We ran r²SCAN on an O atom (bonded to 1 In, 2 Ga and 1 Zn; 2.83 Å from the defect) at an O vacancy holding one H (charge -1; as H on metal; the missing O was bonded to 2 In, 1 Ga and 1 Zn; nearest metals In at 1.9 Å, Ga at 1.9 Å, Zn at 2.0 Å, In at 2.7 Å and Ga at 3.6 Å) in amorphous InGaZnO4 (cooled at 270 K/ps) (remark: not checked against measurements; a learned potential made the glass; it may ionize in a larger cell; metals trap two of the electrons, and in HSE06 such forms are almost never as stable as charge +1; without the cell's charged background, about 0.2 eV higher per unit of positive charge; with the core hole its sign may differ) and found that its O 1s binding energy shift in the initial-state approximation, relative to the O mean in the pristine film is 0.61 eV and its initial-state contribution to the O 1s binding energy shift, referenced to the same atom with no defect present is 0.01 eV. When an O atom (neighbours Ga at 1.82 Å (which has 4 O), Ga at 1.92 Å (5 O), Zn at 1.92 Å (4 O)) in amorphous phase of In-Ga-Zn-O with 2:1:2 cation stoichiometry (melt-quench model no. 1, without defects) is calculated with r²SCAN (remark: not checked against measurements; a learned potential made the glass), the O 1s binding energy shift in the initial-state approximation, relative to the O mean in the pristine film is 0.24 eV. We ran r²SCAN on an O atom (bonded to 1 In, 1 Ga and 2 Zn; to 1 Ga and 2 Zn without the defect; 2.83 Å from the defect) at an O vacancy (charge +2; the missing O was bonded to 1 In, 1 Ga and 2 Zn; nearest metals Zn at 2.1 Å, Zn at 2.1 Å, In at 2.4 Å, Ga at 2.6 Å and In at 3.0 Å) in amorphous phase of In-Ga-Zn-O with 2:1:3 cation stoichiometry (remark: not checked against measurements; a learned potential made the glass; without the cell's charged background, about 0.2 eV higher per unit of positive charge; with the core hole its sign may differ) and found that its O 1s binding energy shift in the initial-state approximation, relative to the O mean in the pristine film is 0.67 eV and its initial-state contribution to the O 1s binding energy shift, referenced to the same atom with no defect present is 0.31 eV. When an O atom (bonded to 2 Ga and 1 Zn; 3.38 Å from the defect) at interstitial H (charge -1; as a hydroxyl; nearest metals Ga at 2.5 Å, Zn at 2.5 Å, Ga at 2.6 Å, In at 3.0 Å and Zn at 3.4 Å) in amorphous In-Ga-Zn oxide (In:Ga:Zn = 1:3:2) is calculated with r²SCAN (remark: not checked against measurements; a learned potential made the glass; metals trap two of the electrons, and in HSE06 such forms are almost never as stable as charge +1; without the cell's charged background, about 0.2 eV higher per unit of positive charge; with the core hole its sign may differ), the O 1s binding energy shift in the initial-state approximation, relative to the O mean in the pristine film is -0.20 eV and the initial-state contribution to the O 1s binding energy shift, referenced to the same atom with no defect present is -0.37 eV. We ran r²SCAN on an O atom (bonded to 2 Ga and 1 Zn; 3.71 Å from the defect) at interstitial H (charge +1; as a hydroxyl; nearest metals Ga at 2.3 Å, Zn at 2.4 Å, Ga at 2.5 Å, Zn at 2.7 Å and Ga at 2.9 Å) in amorphous phase of In-Ga-Zn-O with 1:2:1 cation stoichiometry (remark: not checked against measurements; a learned potential made the glass; without the cell's charged background, about 0.2 eV higher per unit of positive charge; with the core hole its sign may differ) and found that its O 1s binding energy shift in the initial-state approximation, relative to the O mean in the pristine film is -0.62 eV and its initial-state contribution to the O 1s binding energy shift, referenced to the same atom with no defect present is 0.02 eV. When an O atom (bonded to 1 Ga and 2 Zn; 1.67 Å from the defect) at interstitial H (charge -1; as a hydroxyl; nearest metals Ga at 2.4 Å, Ga at 2.5 Å, In at 2.6 Å, Zn at 3.0 Å and In at 3.1 Å) in amorphous In-Ga-Zn oxide (In:Ga:Zn = 5:1:3) is calculated with r²SCAN (remark: not checked against measurements; a learned potential made the glass; it may ionize in a larger cell; metals trap two of the electrons, and in HSE06 such forms are almost never as stable as charge +1; includes a lasting rearrangement of the glass; without the cell's charged background, about 0.2 eV higher per unit of positive charge; with the core hole its sign may differ), the O 1s binding energy shift in the initial-state approximation, relative to the O mean in the pristine film is -0.17 eV and the initial-state contribution to the O 1s binding energy shift, referenced to the same atom with no defect present is 0.11 eV. When an O atom (bonded to 2 Ga and 1 Zn; 3.23 Å from the defect) at an O vacancy holding one H (charge +1; as H on metal; the missing O was bonded to 2 Ga and 1 Zn; nearest metals Ga at 1.7 Å, Zn at 1.8 Å, Ga at 3.0 Å, Zn at 3.5 Å and Zn at 3.5 Å) in a-Ga-Zn-O (cation ratio Ga:Zn = 1:5) is calculated with r²SCAN (remark: not checked against measurements; a learned potential made the glass; includes a lasting rearrangement of the glass; without the cell's charged background, about 0.2 eV higher per unit of positive charge; with the core hole its sign may differ), the O 1s binding energy shift in the initial-state approximation, relative to the O mean in the pristine film is 0.04 eV and the initial-state contribution to the O 1s binding energy shift, referenced to the same atom with no defect present is 0.02 eV. We ran r²SCAN on an O atom (bonded to 3 Ga; 2.85 Å from the defect) at an O vacancy holding one H (charge +1; as H on metal; the missing O was bonded to 2 In and 2 Zn; nearest metals Zn at 1.8 Å, In at 2.2 Å, Zn at 2.6 Å, In at 3.1 Å and Ga at 3.1 Å) in amorphous phase of In-Ga-Zn-O with 3:1:1 cation stoichiometry (remark: not checked against measurements; a learned potential made the glass; without the cell's charged background, about 0.2 eV higher per unit of positive charge; with the core hole its sign may differ) and found that its O 1s binding energy shift in the initial-state approximation, relative to the O mean in the pristine film is 0.72 eV and its initial-state contribution to the O 1s binding energy shift, referenced to the same atom with no defect present is -0.02 eV. When an O atom (bonded to 1 In, 1 Ga and 1 Zn; 3.79 Å from the defect) at an O vacancy holding one H (charge +1; as H on metal; the missing O was bonded to 1 In and 3 Zn; nearest metals Zn at 2.0 Å, In at 2.1 Å, Zn at 2.4 Å, Zn at 2.5 Å and Zn at 3.4 Å) in amorphous phase of In-Ga-Zn-O with 3:1:2 cation stoichiometry is calculated with r²SCAN (remark: not checked against measurements; a learned potential made the glass; without the cell's charged background, about 0.2 eV higher per unit of positive charge; with the core hole its sign may differ), the O 1s binding energy shift in the initial-state approximation, relative to the O mean in the pristine film is -0.47 eV and the initial-state contribution to the O 1s binding energy shift, referenced to the same atom with no defect present is 0.01 eV. When an O atom (bonded to 2 In and 2 Ga; 3.50 Å from the defect) at interstitial H (charge -1; as a hydroxyl; nearest metals Ga at 2.5 Å, Ga at 2.6 Å, Ga at 2.6 Å, In at 2.9 Å and In at 2.9 Å) in amorphous phase of In-Ga-Zn-O with 2:3:1 cation stoichiometry is calculated with r²SCAN (remark: not checked against measurements; a learned potential made the glass; it may ionize in a larger cell; metals trap two of the electrons, and in HSE06 such forms are almost never as stable as charge +1; without the cell's charged background, about 0.2 eV higher per unit of positive charge; with the core hole its sign may differ), the O 1s binding energy shift in the initial-state approximation, relative to the O mean in the pristine film is 0.56 eV and the initial-state contribution to the O 1s binding energy shift, referenced to the same atom with no defect present is -0.08 eV. When an O atom (bonded to 1 In, 1 Ga and 2 Zn; 2.99 Å from the defect) at interstitial H (charge +1; as a hydroxyl; nearest metals Zn at 2.5 Å, Zn at 2.5 Å, In at 2.5 Å, Ga at 2.8 Å and Ga at 2.8 Å) in amorphous In-Ga-Zn oxide (In:Ga:Zn = 4:2:3) is calculated with r²SCAN (remark: not checked against measurements; a learned potential made the glass; without the cell's charged background, about 0.2 eV higher per unit of positive charge; with the core hole its sign may differ), the O 1s binding energy shift in the initial-state approximation, relative to the O mean in the pristine film is -0.31 eV and the initial-state contribution to the O 1s binding energy shift, referenced to the same atom with no defect present is 0.10 eV.